Task: estimate the HSE06 hybrid DFT result for In3GaTeS3 in Pm (+1% biaxial strain in the (001) plane, other dimensions held).
Answer: calculated minimum direct energy gap 2.068 eV

Q: What does HSE06 hybrid DFT give for a 2D form of HfSe8Ti2Zr (uniaxial strain ε_yy = +0.5%, y in-plane and ⊥ shortest lattice vector)?
A: The calculated minimum direct energy gap is 0.638 eV, the E_strained − E_unstrained is 0.170 meV/atom and the uniaxial stress as force per unit width (positive for tension) is 0.362 N/m.

When unstrained In2O3 (Ia-3) is measured, the band gap is 2.7 eV.
Q: What does DSH give for corundum-type In2O3 in R-3c (-1.5% uniaxial strain along [1-100])?
A: The calculated minimum direct energy gap is 3.540 eV.

Task: estimate the HSE06 hybrid DFT result for monoclinic Bi2KNbSe6 in C2/m.
Answer: calculated minimum direct energy gap 0.647 eV

Task: estimate the HSE06 hybrid DFT result for Ruddlesden–Popper Sr3Ti2O7 in I4/mmm (-4.5% biaxial strain in the (110) plane).
Answer: calculated minimum direct energy gap 3.535 eV

Task: estimate the vdW-DF3-opt1 result for tetragonal NbO5V in P4/nmm (uniaxially strained by +0.75% along [100]).
Answer: calculated minimum direct energy gap 1.346 eV

Task: estimate the PBE0 result for orthorhombic OsS2 in Pnnm.
Answer: calculated minimum direct energy gap 1.780 eV

Q: What does HSE06 hybrid DFT give for triclinic Cd3GeO4 in P1 (keeping the Hg3GeO4 lattice)?
A: The calculated minimum direct energy gap is 2.532 eV and the median energy of optical transitions is 5.750 eV.

Task: estimate the DFT-LDA result for tetragonal Cl2FSn in I4/mmm.
Answer: calculated minimum direct energy gap 1.946 eV

Q: What does r2SCAN meta-GGA give for monoclinic CdPb4Te5 in C2/m (under an applied pressure of 3 GPa)?
A: The calculated minimum direct energy gap is 1.204 eV.

Q: What does HSE06 hybrid DFT give for monoclinic O7Si2Y2 in C2/m (keeping the La2Si2O7 lattice)?
A: The calculated minimum direct energy gap is 5.936 eV.

Q: What does r2SCANh give for trigonal HgSe4Te2Zn5 in P31m?
A: The calculated minimum direct energy gap is 1.482 eV.

Q: What does rev-vdW-DF2 give for GaB3N4 in Imm2?
A: The calculated minimum direct energy gap is 2.153 eV.

Q: What does mBEEF give for La2SnBr2 in R-3m (-1% biaxial strain in the (0001) plane)?
A: The calculated minimum direct energy gap is 0.592 eV.

Q: What does MN15 give for RbIn2GaI4 in P2/m?
A: The calculated minimum direct energy gap is 3.253 eV.

Q: What does HSE06 hybrid DFT give for GaBN2 in P-4m2?
A: The calculated minimum direct energy gap is 4.891 eV and the directionally averaged hole effective mass (harmonic mean) is 0.538 m_0.

Q: What does vdW-DF-cx give for orthorhombic BaBi4Pb4S2Sr3 in Amm2?
A: The calculated minimum direct energy gap is 0.204 eV.

Q: What does DFT-LDA give for ullmannite-type BiIrSe (uniaxially strained by -0.8% along [111])?
A: The calculated minimum direct energy gap is 1.045 eV.

Task: estimate the HSE06 hybrid DFT result for rhombohedral AlHgN3O6 in R3.
Answer: calculated minimum direct energy gap 4.269 eV and directionally averaged hole effective mass (harmonic mean) 3.586 m_0

Task: estimate the PBE0 result for La3Cu3Sb4 in I-43d.
Answer: calculated minimum direct energy gap 1.160 eV and median energy of optical transitions 3.336 eV

Task: estimate the r2SCAN+rVV10 result for trigonal Ge3Se2Te in P3m1.
Answer: calculated minimum direct energy gap 0.630 eV

Q: What does evGW@r2SCAN give for cubic Co4MgS8Zn in F-43m (-1% (111) biaxial strain)?
A: The calculated minimum direct energy gap is 1.790 eV.

Q: What does PBEsol+D3 give for orthorhombic BaCaCdSb2 in Cmc21 (uniaxially strained by +3% along [100]) (remark: doubtful: the gap is so narrow that the bands may be crossed or inverted)?
A: The calculated minimum direct energy gap is 0.321 eV.

Task: estimate the DD-RSH-CAM result for half-Heusler TiPtGe in F-43m (+1.5% uniaxial strain along [110]).
Answer: calculated minimum direct energy gap 2.359 eV